{"compound": "cubic FeRhPd₂", "space_group": "Fm3̄m", "method": "GGA-PBEsol", "cell volume per atom [Å^3/atom]": 14.0}
{"compound": "rhombohedral ZnCdGaAl₃O₈", "space_group": "R3m", "system": "(0001) in-plane biaxial strain of +0.75%", "method": "GGA-PBEsol", "lattice parameter along the a axis [angstrom]": 5.886, "c-axis lattice parameter [angstrom]": 14.46, "density ρ [g/cm^3]": 5.241, "average nearest-neighbour interatomic distance [angstrom]": 1.950, "d_min(Ga–first shell) [angstrom]": 1.982, "distance from gallium to the furthest atom in its first coordination sphere [angstrom]": 2.019}
{"compound": "hexagonal BP (boron monophosphide)", "space_group": "P6₃/mmc", "method": "rVV10", "elastic stiffness c44 [GPa]": 6.60, "Poisson's ratio νH in the Hill approximation": 0.227, "experiment": "BP (F-43m): Poisson's ratio 0.19"}
{"compound": "monoclinic Zr₄Mo₅Fe₃", "space_group": "C2/m", "method": "GGA-PBE", "density of states within about 0.4 eV of the Fermi energy [states/eV per atom]": 0.955, "spin polarisation in the vicinity of the Fermi level [%]": 7.23, "largest single-site spin moment (m_max) [μB]": 1.725}